We ran MACE-MPA-0 (machine-learned potential) on YAlO3 [Pnma] and found that its energy relative to the Pm-3m structure is -122.2 meV/atom.
We ran revTPSS on PbZrO3 [P4mm, #99] and found that its energy relative to the Pm-3m structure is -33.30 meV/atom.
We ran LDA+U on cubic PbTiO3 [Pm-3m, #221] (started as Pmmm) and found that its energy relative to the Pm-3m structure is 0.00 meV/atom.
We ran rSCAN on PbHfO3 [P4mm, #99] and found that its energy relative to the Pm-3m structure is -24.72 meV/atom.
We ran rigid-ion Morse (force field) on SrTiO3 [R3m, #160] and found that its energy relative to the Pm-3m structure is 0.00 meV/atom.
When rhombohedral Sb [R-3m, #166] is calculated with DFT (PBE) (remark: doubtful), the energy relative to the Pm-3m structure is -60.96 meV/atom.
We ran rigid-ion Morse (force field) on tetragonal BaTiO3 and found that its energy relative to the Pm-3m structure is 0.00 meV/atom.
When CsPbBr3 [I4/mcm, #140] is calculated with PET-OMAD-S (machine-learned potential), the energy relative to the Pm-3m structure is -17.69 meV/atom.
When SrZrO3 [Imma, #74] is calculated with SevenNet-0 (machine-learned potential), the energy relative to the Pm-3m structure is -49.27 meV/atom.
When CsPbF3 [I4/mcm] is calculated with DFT (LDA) (remark: doubtful: it includes the strain energy of another functional's geometry), the energy relative to the Pm-3m structure is -10.77 meV/atom.
When cubic BaZrO3 [Pm-3m, #221] (started as R3m) is calculated with DFT (r2SCAN), the energy relative to the Pm-3m structure is -0.02 meV/atom.
We ran PET-OMAD-S (machine-learned potential) on bcc Si (remark: doubtful: it includes the strain energy of another functional's geometry) and found that its energy relative to the Pm-3m structure is 138.6 meV/atom.
When Sn [Pm-3m, #221] (started as R-3m) is calculated with DFT (PBEsol) (remark: doubtful), the energy relative to the Pm-3m structure is -13.99 meV/atom.